First-principles data

Within rev-vdW-DF2, the decomposition of adsorbed Al(CH<sub>3</sub>CH(CH<sub>3</sub>)O)Cl<sub>2</sub> to adsorbed Al(CH<sub>3</sub>CH(CH<sub>3</sub>)O)Cl and an adsorbed chlorine atom on the aluminum-terminated (110) surface of γ-TiAl is found to have a transition-state Al–Cl bond length for the bond being broken of 3.16 Å, an imaginary frequency of the transition state (magnitude, rigid slab) of 64 cm⁻¹, a transition-state net Bader charge of the adsorbate of -1.46 e and a ZPE(TS) − ZPE(reactant state) of -0.01 eV.